Simulation summary

Task: estimate the r²SCAN result for Si on C's site next to interstitial O in 4H-SiC (P63mc) (4H polytype, charge 0, C1 symmetry, atom: the defect's O, with 3 Si as neighbours) (remark: the structure changed as it relaxed).
Answer: highest single-atom vibrational wavenumber with all other atoms frozen 1076 cm⁻¹, Einstein-oscillator wavenumber ν̃_E for one atom vibrating along its second-stiffest axis in an otherwise rigid lattice 535 cm⁻¹ and single-atom vibrational frequency in the softest direction with all other atoms frozen 177 cm⁻¹

Task: estimate the ωB97M-V//ωB97X-D3(BJ) result for the reaction Co(CO)₂(NO)(OH₂)(g) + e⁻ → Co(CO)₂(NO)⁻(g) + H₂O⁺(g) + e⁻ (remark: not checked against measurements; spin-contaminated).
Answer: thermochemical threshold at 0 K 11.46 eV

Q: What does one-shot HSE06 on r2SCAN+rVV10 orbitals and geometries give for a suspended 8-cation-layer-thick TiO₂ membrane cut parallel to the (100) plane of anatase (I41/amd) (2×1 surface supercell (72 Å²), each surface carrying 4 substitutional NH on O sites) (remark: not checked against measurements; sensitive to the arrangement of H)?
A: The ionization energy shift with respect to the bare film (referenced to the bulk band edge, average of both faces) is -0.76 eV.

Task: estimate the rev-vdW-DF2//r2SCAN+rVV10 result for the reaction Hf(NMe2)4 → C8H23HfN4* + H* (by C-H scission, on the surface's metal atoms; Hf(NMe2)4 = tetrakis(dimethylamido)hafnium) at a full inhibitor layer of butanal (bound by butanal → C4H7O* + ½ H2; 5.6 per nm²), less one molecule per cell, on bare TiN(100) surface (1.78 nm² periodic slab model) (remark: not checked against measurements; a higher saddle may lie on the way; an unconfirmed saddle).
Answer: transition-state energy relative to the separated reactants 1.99 eV, activation barrier relative to the adsorbed state 2.65 eV and shift of the transition-state energy by the inhibitor, inhibited less uninhibited surface, each at its best site 3.49 eV

Task: estimate the r²SCAN result for a Zn atom (bonded to 4 O; to 5 O without the defect; 2.48 Å from the defect) at an O vacancy (charge +2; the missing O was bonded to 1 In and 3 Zn; nearest metals In at 1.6 Å, Zn at 2.5 Å, Zn at 2.5 Å, Zn at 2.7 Å and Ga at 3.0 Å) in amorphous In-Ga-Zn oxide (In:Ga:Zn = 1:1:4) (remark: not checked against measurements; a learned potential made the glass; without the cell's charged background, about 0.2 eV higher per unit of positive charge; with the core hole its sign may differ).
Answer: Zn 1s binding energy shift without final-state effects, relative to the Zn average in the defect-free film 0.17 eV and initial-state Zn 1s core-level shift (CLS) from the same atom's binding energy in the pristine structure 0.18 eV

Task: estimate the PBE0-D3(BJ)//ωB97X-D3(BJ) result for the gas-phase dissociative ionization e⁻ + tBuNH2 → tBu + NH2⁺ + 2 e⁻ (parent molecule: tert-butylamine).
Answer: thermochemical threshold at 0 K 14.49 eV

Q: What does RPBE give for adsorbed CF on the clean (001) surface of C54-TiSi₂ (coverage 0.64 per nm², reacted: split into C (on Si and Ti) and F (on Ti), 1 C-F bond opened) (remark: not checked against measurements; the thin slab distorts; the surface is metastable, as it has a lower form; other products may be lower)?
A: The energy of reactive adsorption from the gas phase, negative for exothermic adsorption is -6.93 eV.

Task: estimate the r2SCAN with semicore states result for an O atom (bonded to 3 Ga at 1.85 to 1.88 Å) in a-GaZnO (Ga:Zn = 5:1) (pristine, quenched model 2) (remark: such values missed their lab check; a learned potential made the glass).
Answer: oxygen-17 quadrupolar coupling C_Q 5.97 MHz

Task: estimate the LDA result for polar orthorhombic (Pca2_1) HfO₂, Al on 6.25% of cation sites, Ti on 3.12% of cation sites, compensating O vacancies on 1.56% of O sites (relaxed lattice parameters and positions (zero stress), one Hf₂₉Al₂TiO₆₃ SQS, no configurational averaging) (remark: not checked against measurements; uncertain, as one strain is very soft).
Answer: isotropic aggregate bulk modulus, (KV + KR)/2 222 GPa and shear modulus (Voigt–Reuss–Hill average) 99 GPa

Task: estimate the B3LYP-D4/C-PCM result for the first intermediate in the aqueous cleavage of the Si-O bond of SiF2-O in the ring SiF2O(SiH2O)2 (a cluster model of strained SiO2) by HF with H3O⁺ (3 further explicit waters, etchant at 1 mol/L, its parts already together, associative path; at this point: adduct).
Answer: length of the Si–O bond to the leaving group 1.782 Å

Q: What does optB88-vdW//r2SCAN+rVV10 give for the reaction [C4H9S]* + MoCl5 → Cl* + [C4H9S]MoCl4 at a full inhibitor layer of butanethiol (bound by BuSH + OH* → C4H9S* + H2O; 3.0 per nm²) on hydroxylated monoclinic ZrO2(-111), with 4.5 bridging OH per nm² (1.33 nm² cell) (remark: not checked against measurements)?
A: The reaction energy from the separated reactants to the separated products is -0.20 eV.

Task: estimate the binary-encounter-Bethe (BEB) theory on Hartree-Fock orbitals with an ωB97M-V threshold result for gaseous AlF3(SMe2) (name: (dimethyl sulfide)trifluoroaluminium) (remark: not checked against measurements).
Answer: electron-impact ionization rate constant (Maxwellian EEDF, Te = 2 eV) 9.6e-17 m³/s, electron-impact ionization rate constant (Maxwellian EEDF, Te = 3 eV) 1.1e-15 m³/s, electron-impact ionization rate constant (Maxwellian EEDF, Te = 5 eV) 9.6e-15 m³/s and electron-impact ionization rate constant (Maxwellian EEDF, Te = 10 eV) 6.5e-14 m³/s